substitutional N on the O site in amorphous Ga-Zn-O (Ga:Zn = 1:5), oxygen site, original nearest neighbors: Ga 1.84 Å, Zn 1.96 Å, Zn 2.06 Å, Zn 2.15 Å | HSE06 hybrid DFT (remark: a learned potential made the glass; not checked against measurements, and a related check on crystals missed; a single hole may be bound too weakly; one site in one model) | (+/0) charge transition level below the CBM: 1.45 eV | (0/−) charge transition level below the CBM: 1.46 eV | (+/0) charge transition level above the VBM: 1.08 eV | (0/−) charge transition level above the VBM: 1.07 eV